{"compound": "exchange reaction TaF₅(g) + AlH₃(g) → TaHF₄(g) + AlH₂F(g)", "method": "CCSD(T)//ωB97X-D3(BJ)", "remark": "not checked against measurements", "heat of reaction ΔH at 298 K [kJ mol⁻¹]": -19.1}
{"compound": "the gas-phase ligand exchange Si(OCH3)4 + SiH2Cl2 → SiCl(OCH3)3 + SiH2ClOCH3", "method": "CCSD(T)//ωB97X-D3(BJ)", "remark": "not checked against measurements", "heat of reaction ΔH at 298 K [kJ mol⁻¹]": -3.9}
{"compound": "the gas-phase reaction Al(N(CH3)2)2(MeCp) → Al(N(CH3)2)(MeCp) + N(CH3)2", "method": "PBE0-D3(BJ)", "remark": "not checked against measurements", "ΔH_rxn at 298 K [kJ mol⁻¹]": 332.1, "molar reaction entropy at 298 K, 1 bar [J/(mol K)]": 201}
{"compound": "Ru(dmbd)(CO)₂(g) + CH₃CH₂I(g) → Ru(C₂H₅)(dmbd)I(CO)₂(g) (oxidative addition)", "system": "dmbd: 2,3-dimethylbutadiene", "method": "PW6B95-D3(BJ)//ωB97X-D3(BJ)", "remark": "the same calculation in ωB97M-V missed its lab check on transition metals' reaction enthalpies", "heat of reaction ΔH at 298 K [kJ mol⁻¹]": -91.9}
{"compound": "the gas-phase protolysis TiCl4 + (CH3)2NNH2 → Ti(CH3N(CH3)NH)Cl3 + HCl", "method": "PBE0-D3(BJ)//ωB97X-D3(BJ)", "remark": "the same calculation in ωB97M-V missed its lab check on transition metals' reaction enthalpies", "heat of reaction ΔH at 298 K [kJ mol⁻¹]": -8.6}
{"compound": "gas-phase reaction Co(iPr-amd)2 + H2 → CoH(iPr-amd) + HiPr-amd", "system": "iPr-amd: N,N'-diisopropylacetamidinato", "method": "ωB97M(2)//PBE0-D3(BJ)", "remark": "not checked against measurements", "heat of reaction at 298 K (ΔH, negative if exothermic) [kJ mol⁻¹]": 146.8}
{"compound": "gas-phase reaction cyclo[C(CH3)CH2CH2CH2CH] → MeCpH + H2", "system": "MeCpH: 1-methylcyclopentadiene", "method": "ωB97M-V//PBE0-D3(BJ)", "remark": "not checked against measurements", "ΔH_rxn at 298 K [kJ mol⁻¹]": 107.3}
{"compound": "the gas-phase reaction Mg(iPr-amd)2 + H2O → Mg(OH)(iPr-amd) + HiPr-amd", "system": "iPr-amd: N,N'-diisopropylacetamidinato", "method": "ωB97M(2)//PBE0-D3(BJ)", "remark": "not checked against measurements", "heat of reaction at 298 K (ΔH, negative if exothermic) [kJ mol⁻¹]": 59.3}